| Formula | System | Method | Remark | Enthalpy at 298 K with respect to the infinitely separated reactants [kJ/mol] |
|---|---|---|---|---|
| ligand-transfer intermediate in the gas-phase reaction WOCl4 + In(CH3)3 → WO(CH3)Cl3 + In(CH3)2Cl | total spin 0, having both the existing and the new bonds | PW6B95-D3(BJ)//ωB97X-D3(BJ) | not checked against measurements | -21.2 |
| the reactant complex of the gas-phase protolysis Sc(NH2)Cl2 + NH3 → Sc(NH2)2Cl + HCl | singlet | ωB97M-V//ωB97X-D3(BJ) | not checked against measurements | -133.8 |
| ligand-transfer intermediate in the gas-phase reaction ReCl5 + BH3 → ReHCl4 + BH2Cl | triplet PES, product bonds already made and reactant bonds still in place | ωB97M-V//ωB97X-D3(BJ) | not checked against measurements; strong spin-orbit coupling is left out | -79.8 |
| the reactant complex of the gas-phase abstraction Al(CH3)3 + O → Al(CH2)(CH3)2 + OH | triplet | r2SCAN-D4//ωB97X-D3(BJ) | not checked against measurements | -196.1 |
| intermediate of the gas-phase ligand exchange Rh(EtCp)(CO)2 + Al(CH3)3 → Rh(CH3)(CO)2 + Al(EtCp)(CH3)2 | total spin 0, having both the existing and the new bonds | PBE0-D3(BJ)//ωB97X-D3(BJ) | not checked against measurements | 14.0 |
| post-reaction complex for the gas-phase ligand metathesis Ni(CH2CHCH2)2 + GeH4 → NiH(CH2CHCH2) + GeH3CH2CHCH2 | spin multiplicity 1 | r2SCAN-D4//ωB97X-D3(BJ) | not checked against measurements | 2.2 |
| reactant adduct in the vapor-phase protolysis step MoO2(NH2)Br + NH3 → MoO2(NH2)2 + HBr | spin multiplicity 1 | r2SCAN-D4//ωB97X-D3(BJ) | not checked against measurements | -56.9 |
| intermediate local minimum on the PES of the gas-phase insertion YCl3 + SiF2 → Y(SiClF2)Cl2 | 2S+1 = 1, bonds present: old and new, off-path structure | PBE0-D3(BJ)//ωB97X-D3(BJ) | not checked against measurements | -112.5 |
| the product complex of the gas-phase ligand exchange Mo((CH3)3CN)2(N(CH3)2)2 + Al(CH3)3 → Mo((CH3)3CN)2(N(CH3)2)(CH3) + Al(N(CH3)2)(CH3)2 | singlet | r2SCAN-D4//ωB97X-D3(BJ) | not checked against measurements | -160.7 |
| product complex of the gas-phase abstraction Cu(iPr-amd) + NH2 → Cu(CH3CH(CH3)NC(CH3)NC(CH3)CH3) + NH3 | doublet; iPr-amd: N,N'-diisopropylacetamidinate | r2SCAN-D4//ωB97X-D3(BJ) | not checked against measurements | -247.2 |
| intermediate of the gas-phase protolysis Pt(CH3)2CpCl + HCl → Pt(CH3)CpCl2 + CH4 | spin multiplicity 1, reacting bonds limited to the existing Pt-C and the new H-C | ωB97M-V//ωB97X-D3(BJ) | not checked against measurements | 133.6 |
| the reactant complex of the gas-phase abstraction Nb(CH3)3Cl2 + CH3 → Nb(CH2)(CH3)2Cl2 + CH4 | doublet | PW6B95-D3(BJ)//ωB97X-D3(BJ) | not checked against measurements | -3.1 |
| the product complex of the gas-phase ligand exchange NbI5 + Al(C2H5)3 → Nb(C2H5)I4 + Al(C2H5)2I | singlet | r2SCAN-D4//ωB97X-D3(BJ) | not checked against measurements | -94.5 |
| reactant adduct in the vapor-phase protolysis step Zr(OH)2F2 + H2O → Zr(OH)3F + HF | spin multiplicity 1 | PW6B95-D3(BJ)//ωB97X-D3(BJ) | not checked against measurements | -52.8 |
| reactant complex of the gas-phase ligand exchange CoCp2 + Al(CH3)3 → Co(CH3)Cp + Al(CH3)2Cp | spin-1/2 state | r2SCAN-D4//ωB97X-D3(BJ) | not checked against measurements | -43.8 |
| the reactant complex of the gas-phase ligand exchange Ta((CH3)3CN)(N(CH3)2)3 + SiH2Cl2 → TaH((CH3)3CN)(N(CH3)2)2 + SiHCl2N(CH3)2 | singlet | PBE0-D3(BJ)//ωB97X-D3(BJ) | not checked against measurements | -38.7 |
| reactant complex of the gas-phase abstraction Rh(EtCp)(cod) + H → Rh(cyclo[C(CHCH3)CHCHCHCH])(cod) + H2 | doublet; cod: 1,5-cyclooctadiene | ωB97M-V//ωB97X-D3(BJ) | not checked against measurements | -90.2 |
| Ga(C2H5)3···F pre-reaction complex for gas-phase abstraction leading to Ga(CH3CH)(C2H5)2 + HF | spin-1/2 state | r2SCAN-D4//ωB97X-D3(BJ) | not checked against measurements | -335.0 |
| intermediate of the gas-phase ligand exchange Hf(N(CH3)2)4 + BCl3 → Hf(N(CH3)2)3Cl + BCl2N(CH3)2 | total spin 0, having both the existing and the new bonds | PW6B95-D3(BJ)//ωB97X-D3(BJ) | not checked against measurements | -200.5 |
| post-reaction complex for the gas-phase ligand metathesis RhCl3 + SiH2Cl2 → RhHCl2 + SiHCl3 | spin multiplicity 1 | PBE0-D3(BJ)//ωB97X-D3(BJ) | not checked against measurements; a ground state's spin is unsure | -209.9 |
| reactant complex of the gas-phase oxygen transfer Ru(CH2CHCHCH2)(CO)2 + N2O → RuO(CH2CHCHCH2)(CO)2 + N2 | spin multiplicity 1 | r2SCAN-D4//ωB97X-D3(BJ) | not checked against measurements | -26.5 |
| the reactant complex of the gas-phase ligand exchange Ta(CH3)3Cl2 + Zn(C2H5)2 → Ta(C2H5)(CH3)3Cl + Zn(C2H5)Cl | singlet | ωB97M-V//ωB97X-D3(BJ) | not checked against measurements | -13.5 |
| post-reaction complex for the gas-phase ligand metathesis WH3(O)Cl + AlH3 → WH4(O) + AlH2Cl | spin multiplicity 1 | PW6B95-D3(BJ)//ωB97X-D3(BJ) | not checked against measurements | -158.0 |
| reactant complex of the gas-phase abstraction Ta((CH3)3CN)(N(CH3)2)3 + CH3 → Ta((CH3)3CN)(CH3NCH2)(N(CH3)2)2 + CH4 | spin-1/2 state | r2SCAN-D4//ωB97X-D3(BJ) | not checked against measurements | -4.1 |